{"compound": "splitting of surface-bound CH3OH into surface-bound CH3O and one hydrogen adatom on ruthenium (0001) precovered with methylcyclopentadienyl at an areal density of 1.9 nm⁻²", "system": "slab area 1.59 × 10⁻¹⁴ cm² per cell", "method": "harmonic transition-state theory on optB88-vdW//rev-vdW-DF2", "remark": "the same calculation in rev-vdW-DF2 missed its lab check on clean surfaces' barriers", "lg(k_fwd/s⁻¹) at 200 °C": 8.0, "lg(k_fwd/s⁻¹) at 300 °C": 8.8, "lg(k_fwd/s⁻¹) at 400 °C": 9.3, "log₁₀(k_−1/s⁻¹), reverse step, per site with θ = 1 for each reacting adsorbate, T = 300 °C": 1.8}
{"compound": "gas-phase conversion of SiH2ClOH to SiH2(OH)2 via protonolysis by H2O with release of HCl", "method": "PBE0-D3(BJ)//ωB97X-D3(BJ)", "remark": "the same calculation in ωB97M-V missed its lab check on activation energies", "singlet TS enthalpy relative to isolated reactants (T = 298 K) [kJ/mol]": 60.5}
{"compound": "wurtzite ZnO", "space_group": "P63mc", "system": "Cu on Zn's site next to Mg on Zn's site, charge +1, spin 1, about C1 symmetry, nucleus: Mg with 4 O at 1.95 to 1.97 Å, part of the defect, 3.29 Å from the atom with the most spin", "method": "r2SCAN on HSE06 geometries", "²⁵Mg NQCC [MHz]": 2.66, "Voronoi spin population of the atom [electrons]": -0.001}
{"compound": "dissociation of adsorbed MoCl4 into adsorbed MoCl3 and Cl on Si-precovered Mo(321) (5.4 Si atoms per nm²)", "system": "slab area 1.11 × 10⁻¹⁴ cm² per cell", "method": "harmonic transition-state theory on rev-vdW-DF2", "remark": "this method missed its lab check on clean surfaces' barriers; it may split as it lands; may be too fast, as any rise to the separated fragments isn't counted", "lg(k_fwd/s⁻¹) at 200 °C": 12.2, "lg(k_fwd/s⁻¹) at 300 °C": 12.3, "lg(k_fwd/s⁻¹) at 400 °C": 12.4}
{"compound": "amorphous Ga-Zn oxide (Ga:Zn = 5:1)", "system": "Ga atom (bonded to 4 O; to 5 O without the defect; 3.89 Å from the defect) at an O vacancy (charge 0; the missing O was bonded to 2 Ga and 1 Zn; nearest metals Zn at 1.6 Å, Ga at 1.7 Å, Ga at 1.7 Å, Ga at 3.2 Å and Ga at 3.7 Å)", "method": "HSE06 on r2SCAN geometries", "remark": "such values missed their lab check; a learned potential made the glass", "⁷¹Ga NMR quadrupolar coupling parameter C_Q [MHz]": -21.7}
{"compound": "polar orthorhombic (Pca21) HfO2 with Ce on 12.5% of the cation sites", "system": "clamped to the polar phase's (111) plane at +2% biaxial strain, in its own lowest orientation, one quasi-random Hf28Ce4O64 cell", "method": "r2SCAN+rVV10", "CN_eff(Ce)": 6.7, "mean bond distance of Ce to its bonded neighbours [Å]": 2.280, "CN_eff(Hf)": 6.6, "mean bond distance of Hf to its bonded neighbours [Å]": 2.144, "CN_eff(O)": 3.3, "mean bond distance of O to its bonded neighbours [Å]": 2.156}
{"compound": "gas-phase conversion of AlH(CH3O)(CH3) to AlH(CH3O)2 via protonolysis by CH3OH with release of CH4", "method": "ωB97X-D3(BJ)", "entropy change of the reaction at 298 K and 1 bar [J/(mol K)]": -26.0, "zero-point energy difference (products minus reactants) [kJ/mol]": 0.8}
{"compound": "C", "space_group": "Fd-3m", "system": "Cd on C's site, net spin 2 μB at charge 0 and 1 μB at charge -1", "method": "DFT-HSE06", "remark": "such energies were too low in their lab check", "vertical luminescence energy for conduction-band electron capture, initial defect charge 0 [eV]": 2.65, "vertical electron photoionization energy of the defect in charge state -1 [eV]": 2.89, "classical (Franck-Condon) emission energy for radiative hole capture at charge -1 [eV]": 2.41, "vertical optical transition energy for hole ionization at q = 0 [eV]": 2.64}
{"compound": "bare Al(111)", "system": "reaction SiH3* → SiH2* + H* (further dissociation; following SiH4 → SiH3* + H*; the grafted Si is bonded to one Al of the surface), 1.10 nm² cell", "method": "r2SCAN+rVV10", "remark": "not checked against measurements", "barrier height [eV]": 0.34}
{"compound": "(100)-oriented HfF4 surface", "system": "ligand transfer F* + SiCl4 → Cl* + SiFCl3, which hands Cl to a top Hf atom (originally bonded to 6 F; already with 1 Cl in place of as many F), periodic surface cell, 1.52 nm² in area", "method": "RPBE//r2SCAN+rVV10", "remark": "r2SCAN+rVV10 missed its lab check on barriers", "energy barrier from the adsorbed state [eV]": 1.14, "ΔE_TS (relative to the separated reactants) [eV]": 1.80, "reverse barrier from the adsorbed products [eV]": 0.87, "overall activation energy with desorption included, taken as the largest climb from any state to a later one [eV]": 1.80}
{"compound": "Si", "system": "complex of Au on a lattice site and a Na interstitial defect (Au_{Si}–Na_{i}), charge -2, atom: Au with 4 Si at 2.31 to 2.44 Å and 1 Na at 2.55 Å, part of the defect", "method": "HSE06 ΔSCF on r2SCAN geometries", "remark": "such values missed their lab check, which had only other elements; the reference defect: the ground state's spin is unsure; one k-point can split like atoms by about 0.3 eV; the frozen core may make Au's shifts too large", "Au 4f binding energy minus that of gold substituting for silicon in charge state -1 [eV]": -1.20}
{"compound": "monoclinic O2Zr", "system": "complex of a Cl-on-O substitution and a Ta-on-Zr substitution (Cl_{O}–Ta_{Zr}), charge 0, spin 1, on the O site with 3 Zr at a mean 2.09 Å, about C1 symmetry, nucleus: O with 3 Zr at 2.15 to 2.21 Å and 1 Ta at 2.16 Å, 2.16 Å from the atom with the most spin", "method": "r2SCAN on HSE06 geometries", "remark": "the sign means little, as η is near 1", "eQV_zz/h at the ¹⁷O nucleus [MHz]": -0.80}
{"compound": "baddeleyite-type HfO2", "system": "complex of an In-on-Hf substitution and a Cu interstitial defect (In_{Hf}–Cu_{i}), charge -1, spin 1/2, about C1 symmetry, nucleus: O with 4 Hf at 2.09 to 2.30 Å and 1 Cu at 2.27 Å, 2.27 Å from the atom with the most spin", "method": "DFT-HSE06", "remark": "this charge is never the stable one", "site-projected net spin of p character (PAW sphere) [electrons]": 0.043}
{"compound": "GaInO4Zn", "system": "O primary knock-on atom (PKA), layered, Ga/Zn-ordered structure, axes b < a < c, bonded to 3 In and 1 Zn, 182-atom cell at 0 K, kicked about 3° off [010], 43° from pointing at a bonded neighbour, on a line that passes 0.2 Å from the O atom 3.3 Å ahead, one trajectory after a recoil of 14.3 eV", "method": "r2SCAN molecular dynamics", "remark": "may be off, as a trajectory didn't conserve energy well", "distance between the recoiling atom and its original site 313.12 fs into the recoil [Å]": 4.03, "distance between the recoiling atom and its original site 470.62 fs into the recoil [Å]": 3.63}
{"compound": "P6_3mc InN with a substitutional Te_N concentration of 8.9×10²⁰ cm⁻³ (2.78% of N sites)", "system": "neutral dopants in a periodic supercell, undoped r2SCAN lattice parameters, without SOC", "method": "LAK on r2SCAN geometries", "remark": "the same calculation in HSE06 missed its lab check", "Fermi level position with respect to the valence band edge (E_F − E_v) [eV]": 1.833, "increase in the optical gap ΔE_g,opt [eV]": 1.641, "optical (conductivity) effective mass of electrons [m0]": 0.414, "unscreened plasma frequency [eV]": 1.72}
{"compound": "amorphous ZrO2 on amorphous Al2O3", "system": "O atom (bonded to 1 H at 0.98 Å and 2 Zr at 2.21 to 2.31 Å; bonded to the added H; 5.4 Å into the amorphous ZrO2 from the interface) at interstitial H (charge +1; 5.1 Å into the amorphous ZrO2 from the interface) in a stack", "method": "HSE06 ΔSCF", "remark": "atoms' shifts narrowly missed their lab check; one small model of the interface; includes a wider rearrangement of the stack", "E_B − ⟨E_B⟩ for O 1s (average taken inside the amorphous ZrO2 without the defect) [eV]": 1.37}